Formula; Space group; System; Method; Remark; ΔE_sub [eV]
antifluorite Li₂Se; -; I_Se, 1 out of 16; PW91; doubtful: it includes the strain energy of another functional's geometry; 2.27
GeSi₂; P3̄m1, no. 164; Ga_Ge, 1 out of 8; PET-MAD-S 1.6 (machine-learned potential); -; 0.11
Sn₂Si₃CGe₄; Imm2, no. 44; vanadium replacing Si (site 3 of 3), 1 out of 9; PBE; -; 1.76
diamond cubic Si; -; C_Si, 1 out of 54; LDA; doubtful: it includes the strain energy of another functional's geometry; 1.58
Nb₃Sb; P4₂/mmc, no. 131; Zr_Nb (site 1 of 2), 1-in-24 doping, with -2.4% equibiaxial strain parallel to (001); LDA; -; 0.19
trigonal Se; -; Cl_Se, 1 out of 27; PBE+D3(BJ); -; 0.27
Ge₁₁Si; P1, no. 1; Sb_Ge (site 3 of 11), 1 out of 22; PBEsol; doubtful; 0.55
InScYN₃; Imm2, no. 44; Hf_Y, 1 out of 5; LDA; doubtful: it includes the strain energy of another functional's geometry; -0.18
pyrite-type CdS2; Pa-3; Sb substituting for S, 1 in 16; PBEsol; -; 1.30
MgNaBO₃; C2/c, no. 15; Li_Na, 1 out of 6; PBEsol; -; -0.05
MoSnS₄; P6̄m2, no. 187; P_S (next to 3 Mo), 1 out of 16; MS2; doubtful: it includes the strain energy of another functional's geometry; 1.58
AlGa₃In₂Sb₆; P3m1, no. 156; S_Sb (site 6 of 6), 1 out of 18; PBEsol+D3(BJ); doubtful: it includes the strain energy of another functional's geometry; -0.45
SbBr₃; R3̄, no. 148; Pb_Sb, 1 out of 8; r2SCAN+D3(BJ); -; 0.04
B₂AsSb; R3m, no. 160; Sn_Sb, 1 out of 7; PBE; -; 0.70
GeSi₅; P1̄, no. 2; P_Ge, 1 out of 4; PBE+rVV10L; doubtful: it includes the strain energy of another functional's geometry; 0.16
Pb₃S₂Te; P3̄m1, no. 164; Se_Te, 1 out of 4; PBEsol; doubtful: it includes the strain energy of another functional's geometry; -0.33
AlIn₂AsSb₂; Cm, no. 8; Hg_Al, 1 out of 5; LDA; -; 0.91
TaTiGe₂Si₂; C2, no. 5; Sc_Ta, 1 out of 6; MACE-MPA-0 (machine-learned potential); -; -0.17
AgNO₂; Imm2, no. 44; S_N, 1 out of 8; LDA; doubtful: it includes the strain energy of another functional's geometry; -0.82
RuSbAs; Pmn2₁, no. 31; Pb_As, (010) biaxial strain ε∥ = -1% (ordered-cell indexing), 1 of 8 sublattice sites; revPBE; doubtful: it includes the strain energy of another functional's geometry; 1.79
δ-WC; -; Se_C, 1-in-18 doping, with -3% equibiaxial strain parallel to (0001); PBEsol; doubtful: it includes the strain energy of another functional's geometry; 4.36
ordered CdSe₀.₅Te₀.₅; P4̄m2, no. 115; As_Te, 1-in-8 doping, with -2.4% equibiaxial strain parallel to (001); optB88-vdW; doubtful; 1.16
NbTa₂N₃; P6̄2m, no. 189; W_Nb, 1 out of 6; MACE-MPA-0 (machine-learned potential); -; 1.81
TiTaSi4; C2; Sc substituting for Ti, 1 in 5; LDA; doubtful: it includes the strain energy of another functional's geometry; -0.08